First-principles data

Calculations on a substitutional tungsten impurity at the molybdenum site (W_Mo) in V₅MoFe₂ in I4/mmm (1 in 4) with r²SCAN yield a density of electronic states g(E) within roughly 0.4 eV on either side of the Fermi level of 0.659 states/eV per atom.

Calculations on a substitutional yttrium impurity at the lanthanum site (Y_La) (13-fold site) in La₃Zn₂ in I4/mmm (1 in 15) with HSE12s yield a density of electronic states g(E) within roughly 0.4 eV on either side of the Fermi level of 0.795 states/eV per atom.

Calculations on a neutral magnesium vacancy (V_Mg) (next to 2 In and 10 Mg) in Mg₇In in C2/m (32-atom cell) with r2SCAN+SOC yield a density of electronic states g(E) within roughly 0.4 eV on either side of the Fermi level of 0.389 states/eV per atom.

Calculations on a neutral yttrium vacancy (V_Y) (6-fold site) in Y₈Si₃Te₃Se in R3̄m (30-atom cell) with PBEsol yield a density of electronic states g(E) within roughly 0.4 eV on either side of the Fermi level of 0.507 states/eV per atom.

Calculations on Mg₇TiH₁₆ in Fm3̄m with rev-vdW-DF2 yield a density of electronic states g(E) within roughly 0.4 eV on either side of the Fermi level of 0.119 states/eV per atom and a maximum spin magnetic moment on a single atom of 1.088 μB.

With r2SCAN+rVV10, we obtain for Mn₂NiGe in P4/mmm a density of electronic states g(E) within roughly 0.4 eV on either side of the Fermi level of 0.638 states/eV per atom, a spin polarisation near the Fermi level of -19.81 % and a maximum spin magnetic moment on a single atom of 3.703 μB.

Calculations on neutral antisite nickel on the zinc sublattice (Ni_Zn) in Ni₂ZnAl₂ in P4/mbm (30-atom cell) with BLYP yield a density of electronic states g(E) within roughly 0.4 eV on either side of the Fermi level of 0.312 states/eV per atom.

Calculations on Ti2Al in I4/mmm with r²SCAN yield a density of electronic states g(E) within roughly 0.4 eV on either side of the Fermi level of 0.762 states/eV per atom.